With HSE06 ΔSCF on r²SCAN+rVV10 geometries, we obtain for a C atom (in C2H6Ga; bonded to 3 H and Ga; one of 2 alike) of reacted GaMe3 (split into C2H6Ga (on F and O) and CH3 (on Zn)) on fluorinated wurtzite ZnO(10$\bar{1}$0) (F coverage 11.9 nm⁻²) (θ = 0.75 nm⁻²) (remark: its lab check passed, but had no case like this; the surface is metastable, as it has a lower form; other products may be lower) a C 1s binding energy (referenced to the vacuum level of the adsorbate-free surface, calibrated to one measured line) of 289.89 eV.
Calculations on a C atom (bonded to 3 H and Al) of intact adsorbed AlMeCl2 on bare NiSi(010), in the setting Pnma, whose b is the shortest axis (coverage 0.89 per nm²) with RPBE ΔSCF on r²SCAN+rVV10 geometries (remark: its lab check passed, but had no case like this; the thin slab distorts; the surface is metastable, as it has a lower form; at best metastable, as a reacted form is lower; a charge-transfer final state, so the main line may lie higher) yield a C 1s binding energy (referenced to the Fermi level, calibrated to one measured line) of 283.64 eV.
With HSE06 ΔSCF on r²SCAN+rVV10 geometries, we obtain for a C atom (in C5H12CuSi; bonded to 2 H, C and Cu) of the adsorbed product of the step O-H* + Cu(hfac)(vtms) → O-Cu(vtms)* + Hhfac (vtms = vinyltrimethylsilane) on hydroxylated ($\bar{1}$11) surface of monoclinic HfO$_{2}$ with 2.3 terminal and 2.3 bridging OH groups per nm² (θ = 0.76 nm⁻²) (remark: its lab check passed, but had no case like this; the product may have lower forms) a C 1s binding energy (referenced to the vacuum level of the adsorbate-free surface, calibrated to one measured line) of 289.98 eV.
Calculations on a C atom (in C4H8O; bonded to 3 H and C) of reacted butanal (turned into C5H11O (with CH3 from the slab, on Si)) on a-SiO$_{2}$ terminated by OSi(CH3)3 (2.1 nm⁻²) and OH (2.1 nm⁻²) (θ = 0.69 nm⁻²) with PBEsol ΔSCF on r²SCAN+rVV10 geometries (remark: its lab check passed, but had no case like this; one small patch, and a learned potential made the glass; the surface is metastable, as it has a lower form; other products may be lower) yield a C 1s binding energy (referenced to the vacuum level of the adsorbate-free surface, calibrated to one measured line) of 289.47 eV.
With HSE06 ΔSCF on r²SCAN+rVV10 geometries, we obtain for a C atom (bonded to 2 H, C and S) of intact adsorbed BuSH on bare monoclinic ZrO2(-111) (coverage 0.75 per nm²) (remark: its lab check passed, but had no case like this; at best metastable, as a reacted form is lower) a C 1s binding energy (referenced to the vacuum level of the adsorbate-free surface, calibrated to one measured line) of 290.77 eV.
Calculations on a C atom (bonded to 2 H and 2 C; one of 2 alike) of intact adsorbed butanal on surface-hydroxylated anatase TiO$_{2}$(001) (4.7 OH_t/nm²) (θ = 0.78 nm⁻²) with HSE06 ΔSCF on r²SCAN+rVV10 geometries (remark: the real surface's full reconstruction is left out; at best metastable, as a reacted form is lower; a bond of the surface opens) yield a C 1s binding energy (referenced to the vacuum level of the adsorbate-free surface, calibrated to one measured line) of 290.68 eV.
With PBEsol ΔSCF on r²SCAN+rVV10 geometries, we obtain for a C atom (bonded to O and Mo, and to Pd of the surface; one of 2 alike) of intact adsorbed Mo(CO)6 on bare Pd(111) (coverage 0.95 per nm²) (remark: its lab check passed, but had no case like this; at best metastable, as a reacted form is lower) a C 1s binding energy (referenced to the Fermi level, calibrated to one measured line) of 285.81 eV.
Calculations on a C atom (in C4H11NSi; bonded to 3 H and C; 3.3 Å above the adsorbate-free surface's top heavy atom) of reacted SiH3(NEt2) (split into C4H11NSi (on O and Ru) and 2 × H (on Ru)) on Ru(0001), with a quarter layer of O in hcp hollows (2×2) (coverage 0.99 per nm²) with PBEsol ΔSCF on r²SCAN+rVV10 geometries (remark: its lab check passed, but had no case like this; other products may be lower; the hole is probably overscreened in this small cell) yield a C 1s binding energy (referenced to the Fermi level, calibrated to one measured line) of 284.95 eV.
With HSE06 ΔSCF on r²SCAN+rVV10 geometries, we obtain for a C atom (in C5HCuF6O2; bonded to O and 2 C; one of 2 alike) of the adsorbed product of the step Si-H* + Cu(hfac)2 → Si-Cu(hfac)* + Hhfac on (2×1)-reconstructed Si(100) surface with each dimer atom capped by one H (θ = 0.85 nm⁻²) (remark: its lab check passed, but had no case like this; the product may have lower forms; less sure, as electrons probably drifted into a level that the hole pulls down) a C 1s binding energy (referenced to the vacuum level of the adsorbate-free surface, calibrated to one measured line) of 291.96 eV.
Calculations on a C atom (in a molecule with no bond to the surface; bonded to 2 H and 2 C; one of 2 alike) of intact adsorbed Ru(EtCp)2 on β-Si$_{3}$N$_{4}$ (0001) with surface densities of 6.0 nm⁻² for NH$_{2}$ and 6.0 nm⁻² for NH (θ = 0.67 nm⁻²) with PBEsol ΔSCF on r²SCAN+rVV10 geometries (remark: its lab check passed, but had no case like this) yield a C 1s binding energy (referenced to the vacuum level of the adsorbate-free surface, calibrated to one measured line) of 289.40 eV.
With RPBE ΔSCF on r²SCAN+rVV10 geometries, we obtain for a C atom (in C3H9Si; bonded to 3 H and Si; one of 3 alike) of reacted SiMe3Cl (split into C3H9Si (on O) and Cl (on W)) on W(110)-(2×1) with 0.5 ML of O in threefold hollow sites (θ = 0.88 nm⁻²) (remark: its lab check passed, but had no case like this; other products may be lower) a C 1s binding energy (referenced to the Fermi level, calibrated to one measured line) of 284.23 eV.
With PBEsol ΔSCF on r²SCAN+rVV10 geometries, we obtain for a C atom (bonded to H, 2 C and Mg; C-C 1.40 to 1.43 Å, C-Mg 2.42 Å) of intact adsorbed MgCp2 on amorphous Al2O3 with 7.2 F per nm² (coverage 0.90 per nm²) (remark: its lab check passed, but had no case like this; one small patch, and a learned potential made the glass; the surface is metastable, as it has a lower form; partly dissociated, with a bond stretched by over 18%; a bond of the surface opens) a C 1s binding energy (referenced to the vacuum level of the adsorbate-free surface, calibrated to one measured line) of 290.84 eV.